Simulation summary

BiAs (P63/mmc); DFT (PBE); formation energy: 0.1 eV/atom
cubic BaZrO3 (Pm-3m), at 4 GPa; DFT (PBE); density: 6.248 g/cm³; mean distance to the nearest neighbour: 2.268 Å; mean distance from the Zr site to its 6 nearest neighbours: 2.094 Å [measured: BaZrO3 (Pm-3m) at ambient pressure: density = 6.26 g/cm³ (pycnometry)]
Ta3ZrSi4 (Pmmm); DFT (r2SCAN); density of states within about 0.2 eV of the Fermi level: 0.345 states/eV per atom
Cd4TeSeS2 (Cm); DFT (r2SCAN); mean distance from the Cd site to its 4 nearest neighbours: 2.652 Å
K4SbTaO6 (P3), -3% uniaxial strain along [0001]; SevenNet-l3i5+D3(BJ) (machine-learned potential); lowest optical phonon at the zone centre (negative if imaginary): 69.67 cm⁻¹
MoAlB MAB phase (Cmcm), at 5 GPa; SCAN; density of states within about 0.2 eV of the Fermi level: 0.208 states/eV per atom
WS2, free-standing 2D crystal, biaxial strain ε∥ = -1%; DFT (r2SCAN); calculated smallest direct gap: 2.068 eV
ordered In0.5Ga0.5Se (P-6m2), (0001)-plane biaxial strain: +1.6%, cell clamped out of plane; r2SCAN+D3(BJ); mean distance to the nearest neighbour: 2.553 Å; shortest distance from Ga to its first shell of neighbours: 2.439 Å; longest distance from Ga to its first shell of neighbours: 2.516 Å
ZnAu2SiS4 (I-42m), pressurized to 4 GPa; DFT (r2SCAN); lattice constant a: 5.188 Å; lattice constant c: 11.61 Å; density: 6.543 g/cm³; mean distance to the nearest neighbour: 2.237 Å
Co3PdSi4 (R3), at 4 GPa; DFT (PBE); calculated band gap: 0.0 eV
SnZrHf2Se8 (I-42m); HSE06@PBE; calculated band gap: 1.3 eV
ZrAl2SrO6 (I-42m); DFT (LDA); electron effective mass: 1.30 m_e